Computed values

## Ga11 Ge1 S6 Se6 (space group P3, trigonal), far pair
TPSSh results
calculated largest gap near E_F: 1.116 eV
calculated gap between the highest occupied and lowest unoccupied levels: 1.116 eV

## Co7 Cr1 Rh1 (space group Imm2, orthorhombic)
PBEsol+DMFT results
largest long-lived d-shell local moment in the paramagnetic state: 0.678 μ_B
largest instantaneous d-shell magnetic moment: 2.331 μ_B
mass enhancement factor: 2.048

## Nb1 Ta1 Ti10 (space group C2/m, monoclinic)
PBEsol results
remark: doubtful: it relaxed to a cell whose proportions differ from the given one's by over 8%
speed of sound (longitudinal, polycrystalline): 5.051 km/s
polycrystalline shear wave velocity: 1.913 km/s
θ_D from elastic constants: 252.1 K

## PdFeOTe (space group P4/nmm)
PBEsol results
remark: without LO-TO splitting
ω_max(Γ): 557 cm⁻¹

## Ca1 Cu1 S1 Te2 Y1 (space group Cmcm, orthorhombic)
DD-RSH-CAM results
calculated largest gap near E_F: 1.362 eV
calculated gap between the highest occupied and lowest unoccupied levels: 1.362 eV

## Ag1 In1 Zr6 (space group Pm-3, cubic), substitutional magnesium impurity at the indium site (Mg_{In}), 1 in 4
SevenNet-0 (machine-learned potential) results
substitutional energy: 0.99 eV

## C3 N6 Sc2 (space group R32, rhombohedral)
r2SCAN results
average volume per atom: 13.7 Å3/atom

## NbIr3 (space group P63/mmc)
r2SCAN+SOC results
E_form: -0.67 eV per atom

## Cl1 Cs1 F2 (space group R-3m, rhombohedral)
r2SCAN results
lattice constant a: 5.012 Å
unit cell dimension c: 16.39 Å

## Al2 Nb1 Rh1 (space group P4/mmm, tetragonal)
PBEsol results
lowest ω_opt(Γ) (< 0 if imaginary): 142.7 cm⁻¹

## Ni2 Pd13(010) surface (space group P-1, triclinic), 12.6 Å film
HISS results
DOS within ~0.2 eV of E_F: 0.264 states/eV per atom
near-E_F spin polarization: -30.77 %
largest atomic spin magnetic moment: 1.611 μ_B

## Mg1 O8 Ta2 Zr1 (space group P2, monoclinic), neutral oxygen vacancy defect (Vac_{O}) (site 4 of 4), 24-atom cell
r2SCAN results
average outward breathing displacement of the defect's nearest neighbours: 0.057 Å
maximum host-atom displacement: 0.158 Å

## Hf2 Ir1 Si2(100) surface (space group P4/mbm, tetragonal), 9.3 Å film
PBEsol results
surface energy γ: 2.30 J/m2

## YZr2Zn (space group P4mm), (110) surface, 9.3 Å film
r2SCAN results
DOS within ~0.2 eV of E_F: 1.262 states/eV per atom

## monoclinic tungstia (space group P21/c, monoclinic), substitutional yttrium impurity at the tungsten site (Y_{W}) (site 2 of 2), 1 in 8
r2SCAN results
⟨d_NN⟩ (dopant site, 6-fold coordination): 2.203 Å
relative change in volume per atom: 5.518 %

## Te6 Zr5 (space group P-3m1, trigonal), substitutional phosphorus impurity at the tellurium site (P_{Te}) (site 3 of 3), 1 in 18
OFR2 results
remark: doubtful: it includes the strain energy of another functional's geometry
substitutional energy: -0.05 eV